DFT results

* AsPt8Sc2 (P4/mmm, tetragonal), point defect v_Pt[0] (site 2 of 3), periodic cell with 33 atoms: DFT (r2SCAN) DOS near EF (about ±0.4 eV) 0.364 states/eV per atom
* C3Hf2Nb (P-3m1, trigonal), point defect Zr_Nb, 1 in every 4 substituted: DFT (PBEsol) DOS near EF (about ±0.4 eV) 0.232 states/eV per atom
* Mg2LaSi2 (P4/mmm): optB88-vdW DOS near EF (about ±0.4 eV) 0.297 states/eV per atom
* HfSc2Zn6 (P6/mmm, hexagonal), point defect Sc_Zn[0], periodic cell with 27 atoms: HISS DOS near EF (about ±0.4 eV) 0.399 states/eV per atom
* GaHf4N2 (P2_1/m, monoclinic), point defect v_Ga[0], periodic cell with 28 atoms: DFT (r2SCAN) DOS near EF (about ±0.4 eV) 0.324 states/eV per atom
* C5Hf2Ta2W (R-3m, rhombohedral), point defect v_C[0] (next to 3 Ta and 3 W), periodic cell with 40 atoms: DFT (PBEsol) DOS near EF (about ±0.4 eV) 0.279 states/eV per atom
* titanium nitride: HISS DOS near EF (about ±0.4 eV) 0.301 states/eV per atom
* BiInNi2 (P-6m2, hexagonal), point defect In_Bi[0] (site 1 of 2), periodic cell with 36 atoms: hybrid DFT (HSE06) DOS near EF (about ±0.4 eV) 0.405 states/eV per atom
* BaMg2Si2Sr (P4mm, tetragonal), point defect Sr_Mg[0], periodic cell with 24 atoms: optPBE-vdW DOS near EF (about ±0.4 eV) 0.171 states/eV per atom
* NiTi2W (Fm-3m, cubic), point defect Mo_Ti, 1 in every 16 substituted: hybrid DFT (HSE06) DOS near EF (about ±0.4 eV) 0.491 states/eV per atom
* Zr3In (P63/mmc), neutral In-on-Zr antisite (site 2 of 2), 32-atom cell: HISS (remark: doubtful: the average over energy may be far from the value at the Fermi level itself, and can even change the other way) DOS near EF (about ±0.4 eV) 0.685 states/eV per atom
* Rh5Pt (P-62m), neutral Pt vacancy, 36-atom cell: DFT (r2SCAN) DOS near EF (about ±0.4 eV) 1.655 states/eV per atom
* MgPd4Pt (Cmmm, orthorhombic), point defect B_i[0], periodic cell with 36 atoms: DFT (PBEsol) DOS near EF (about ±0.4 eV) 0.828 states/eV per atom
* CuAl2-type NiTa2 (I4/mcm, tetragonal), point defect Li_Ni, doped with 12.5% lithium: r²SCAN+rVV10 DOS near EF (about ±0.4 eV) 0.880 states/eV per atom
* InNb2 (I4/mmm, tetragonal): TM DOS near EF (about ±0.4 eV) 0.882 states/eV per atom
* Ge5Sn3 (Cm, monoclinic), point defect v_Ge[0] (site 4 of 5), periodic cell with 32 atoms: DFT (PBEsol) DOS near EF (about ±0.4 eV) 0.239 states/eV per atom